DFT results

In4PAs3 in P-43m, +1.6% uniaxial strain along [111]
functional: HSE06
theoretical E_g: 0.33 eV

orthorhombic LiLaRu2O6 in Imm2, orthorhombic
functional: optB88-vdW
theoretical E_g: 0.00 eV

rhombohedral Ge2C3 in R3m, rhombohedral, (0001) biaxial strain, ε = -0.75%
functional: LDA
theoretical E_g: 0.00 eV

Ba2SnO4 in I4/mmm
functional: PBEsol
theoretical E_g: 2.35 eV

orthorhombic Si3Ge2Sn in Imm2, orthorhombic, (001) biaxial strain, ε = +2.4%
functional: B3PW91
theoretical E_g: 0.99 eV

tetragonal TaNbO5 in I4mm, tetragonal
functional: PBE
theoretical E_g: 1.32 eV

trigonal BiGe2InTe5 in P3m1, trigonal
functional: LAK
theoretical E_g: 0.26 eV

MnFeCo2 in P2/m, +2.4% biaxial strain in the (010) plane
functional: PBEsol
theoretical E_g: 0.00 eV

cubic RbAu in Pm-3m, cubic, (001) biaxial strain, ε = -3%
functional: r2SCAN
theoretical E_g: 0.27 eV

rhombohedral Ti5Al2C3 in R-3m, rhombohedral, [1-100] axis strained uniaxially by -1%
functional: PBEsol
theoretical E_g: 0.00 eV

trigonal Ga2NSb in P3m1, trigonal
functional: HSE06+D3(BJ)
theoretical E_g: 0.00 eV

RhPt in R-3m, -1.5% biaxial strain in the (10-10) plane
functional: LDA (VWN)
theoretical E_g: 0.00 eV